Computed values

Task: estimate the r²SCAN result for Nb$_2$VB$_6$ (space group P6/mmm).
Answer: per-atom electron population of the occupied Nb(4d) states 4.1, band center ε_4d − E$_F$ of occupied Nb states -4.57 eV, per-atom electron population of the occupied V(3d) states 3.9, band center ε_3d − E$_F$ of occupied V states -3.37 eV, per-atom electron population of the occupied B(2p) states 2.5 and band center ε_2p − E$_F$ of occupied B states -6.25 eV

Q: What does r²SCAN give for Mg$_2$HfZr$_9$ (space group P4/mmm)?
A: The resistivity–mean free path product along the worst axis is 31.5 ×10⁻¹⁶ Ω m².

Task: estimate the r2SCAN+rVV10 result for Ac2Ni2Br (space group R-3m).
Answer: absorption cross section per unit volume of a small sphere in water from 400 to 700 nm 20 μm²/μm³ and absorption cross section per unit volume of a small sphere in water from 700 to 1350 nm 6.7 μm²/μm³

Q: What does r2SCAN with spin–orbit coupling give for SrSiS$_3$ (space group P2$_1$/c)?
A: The spin-splitting energy ΔE (VB) is 0.00 meV, the valence-band spin-splitting coefficient α is 0.00 eV Å, the conduction-band spin splitting Δ$_c$ is 0.00 meV and the CB spin-splitting coefficient α is 0.00 eV Å.

Q: What does r2SCAN+rVV10 give for rhenium tetrabromide (space group C2/m)?
A: The electric field gradient V$_{zz}$ at Re is -29.3 ×10²¹ V/m², the rhenium electric field gradient (EFG) asymmetry parameter is 0.35, the magnitude of e²qQ/h at the Re site is 1375 MHz and the highest Re NQR frequency is 403 MHz.

Q: What does r²SCAN give for ZrFe6Ge6 (space group P6/mmm)?
A: The resistivity–mean free path product along the worst axis is 122 ×10⁻¹⁶ Ω m².

Q: What does r2SCAN+rVV10 shifted to the HSE06 gap give for CuPO3F·2H2O (space group P21/c)?
A: The refractive index (589 nm, nearly ⊥ bc plane) is 1.51, the 589 nm refractive index for polarization 7° off the c-axis is 1.58 and the b-axis refractive index at 589 nm is 1.59.

Task: estimate the r2SCAN+rVV10 result for MgSn$_2$As$_2$ (space group R$\bar{3}$m) (remark: metallic, and in good metals electrons carry most of the heat).
Answer: Pugh's ratio B/G 1.68, compressional wave velocity 4.15 km s⁻¹, transverse speed of sound 2.39 km s⁻¹, average sound velocity 2.65 km s⁻¹, Debye temperature (Θ$_D$) 275 K and κ$_{ph}$,min 0.60 W/(m·K)

Q: What does r2SCAN+rVV10 give for 4H-tin(IV) sulfide?
A: The average partial charge on tin by Bader partitioning is 1.69 e and the average partial charge on sulfur by Bader partitioning is -0.84 e.

Q: What does r²SCAN give for holmium tetraboride (space group P4/mbm)?
A: The CIE L* is 65, the redness (a*) is 7, the CIELAB b* is 3 and the chroma C* is 7.

Q: What does r²SCAN give for PrRu4B4 (space group I4_1/acd)?
A: The average interband dielectric loss factor ε″ over the 800–2500 nm band is 30.

Task: estimate the r²SCAN result for Zr$_2$CoP (space group P2$_1$/m) (remark: metallic, and in good metals electrons carry most of the heat).
Answer: Pugh's ratio B/G 1.72, compressional wave velocity 6.26 km s⁻¹, transverse speed of sound 3.58 km s⁻¹, average sound velocity 3.98 km s⁻¹, Debye temperature (Θ$_D$) 463 K and κ$_{ph}$,min 1.1 W/(m·K)